free-standing rock-salt (Fm-3m) MgO(100) slab with 7 cation layers, dopants in the second cation layer: 1 Zn for Mg in a bare 3×3 cell of 79 Å² | r²SCAN+rVV10 (remark: not checked against measurements) | mean CN_eff(Zn): 6.0 | average length of the bonds formed by zinc: 2.128 Å | average q$_{Bader}$(Zn): 1.27 e | average change in bond vectors far from the dopants: 0.00 Å